DFT results

Calculations on V_O + N near the interface of a-SiO$_2$ on a-InGaZnO$_4$ (2.2 Å deep in a-InGaZnO$_4$, measured from interface 1) with HISS (remark: one site in one model; not checked against measurements) yield a binding energy E$_b$ referenced to an isolated N atom, positive for a bound state, with the defect charge unchanged at 0 of 3.65 eV and an energy released on binding a free N atom, with the Fermi level at the conduction-band minimum of amorphous InGaZnO$_4$ of 4.87 eV.
Calculations on V_O + N near the interface of a-HfO$_2$ on a-InGaZn$_4$O$_7$ (2.7 Å deep in a-InGaZn$_4$O$_7$, measured from interface 1) with DFT (r2SCAN) (remark: one site in one model; includes a wider rearrangement of the stack; a lower structure may be missing; not checked against measurements) yield a binding energy E$_b$ referenced to an isolated N atom, positive for a bound state, with the defect charge unchanged at +2 of 2.08 eV, a N binding energy with E$_F$ at the valence band edge of a-InGaZn$_4$O$_7$ (free-atom reference, positive = bound) of 2.71 eV, a nitrogen binding energy (positive when bound, relative to the free atom) for a midgap Fermi level in amorphous InGaZn$_4$O$_7$ of 2.08 eV and an energy released on binding a free N atom, with the Fermi level at the conduction-band minimum of amorphous InGaZn$_4$O$_7$ of 3.29 eV.
Calculations on V_O + N near the interface of a-Al$_2$O$_3$ on a-InGaZnO$_4$ (2.5 Å deep in a-InGaZnO$_4$, measured from interface 2) with DFT (r2SCAN) (remark: one site in one model; a nearby site is lower; a lower state of another sort isn't counted; includes a wider rearrangement of the stack; not checked against measurements) yield a binding energy E$_b$ referenced to an isolated N atom, positive for a bound state, with the defect charge unchanged at +1 of 5.01 eV.
Calculations on V_O + N near the interface of a-Al$_2$O$_3$ on a-InGa$_3$Zn$_2$O$_8$ (0.7 Å deep in a-Al$_2$O$_3$, measured from interface 1) with DFT (r2SCAN) (remark: one site in one model; includes a wider rearrangement of the stack; not checked against measurements) yield a binding energy E$_b$ referenced to an isolated N atom, positive for a bound state, with the defect charge unchanged at +1 of 4.72 eV.
Calculations on an O vacancy with added N near the interface of amorphous Al2O3 on amorphous InGaZn4O7 (6.4 Å into the amorphous InGaZn4O7 from interface 1) with HISS (remark: one site in one model; a lower structure may be missing; includes a wider rearrangement of the stack; not checked against measurements) yield a binding energy E$_b$ referenced to an isolated N atom, positive for a bound state, with the defect charge unchanged at +2 of 2.48 eV, a N binding energy with E$_F$ at the valence band edge of a-InGaZn$_4$O$_7$ (free-atom reference, positive = bound) of 4.14 eV and a nitrogen binding energy (positive when bound, relative to the free atom) for a midgap Fermi level in amorphous InGaZn$_4$O$_7$ of 2.48 eV.
With DFT (r2SCAN), we obtain for an O vacancy with added N near the interface of amorphous HfO2 on amorphous InGa3Zn2O8 (0.7 Å into the amorphous InGa3Zn2O8 from interface 1) (remark: one site in one model; includes a wider rearrangement of the stack; not checked against measurements) a binding energy E$_b$ referenced to an isolated N atom, positive for a bound state, with the defect charge unchanged at +1 of 4.10 eV.
With DFT (r2SCAN), we obtain for the nitrogen-decorated oxygen vacancy close to the a-Al$_2$O$_3$/bixbyite-In$_2$O$_3$(001) interface (1.2 Å deep in a-Al$_2$O$_3$, measured from interface 1) (remark: one site in one model; a lower structure may be missing; not checked against measurements) a binding energy E$_b$ referenced to an isolated N atom, positive for a bound state, with the defect charge unchanged at +2 of 1.68 eV, an E$_b$(N) (isolated-atom reference, E$_F$ = E$_V$ of bixbyite In$_2$O$_3$, positive if bound) of 2.26 eV, a binding energy relative to an isolated N atom with the Fermi level at midgap of bixbyite In$_2$O$_3$ (positive = bound) of 1.68 eV and a binding energy relative to an isolated N atom with the Fermi level at the conduction band minimum of bixbyite In$_2$O$_3$ (positive = bound) of 2.67 eV.